Mn4RuCo3 (space group Pmmm), Zn substituting for Co (site 1 of 2), 1 in 12
functional: PBEsol
density of states within about 0.4 eV of the Fermi level: 0.899 states/eV per atom
spin polarisation near the Fermi level: 65.94 %
net spin moment of the cell: 58.86 μB
largest spin moment on one atom: 2.775 μB

hexagonal LaIr3Ni2 (space group P6/mmm), neutral Ir_Ni center, supercell of 36 atoms
functional: PBEsol
density of states within about 0.4 eV of the Fermi level: 0.928 states/eV per atom